When interstitial H near the interface of SiO2 on the polar faces of GaN (2.2 Å into the GaN from interface 2, the N face, (000-1), of GaN against SiO2, bonded to 1 N at charge +1, bonded to 3 Ga at charge -1) is calculated with HISS (remark: one site in one model; the same calculation in HSE06 missed its lab check), the defect transition level (+1/-1) above EV of GaN is 3.49 eV.

When near-interface O vacancy in Al2O3/GaN(0001) (depth 2.7 Å in a-Al2O3 from interface 1 with the Ga face (0001) of GaN, site with 3 Al neighbours) is calculated with HISS (remark: one site in one model; one charge is only metastable; includes a wider rearrangement of the stack; the carrier is trapped on other atoms nearby; not converged with the cell's size; a lower structure may be missing; the same calculation in HSE06 missed its lab check), the defect transition level (+2/+1) above EV of GaN is 4.69 eV.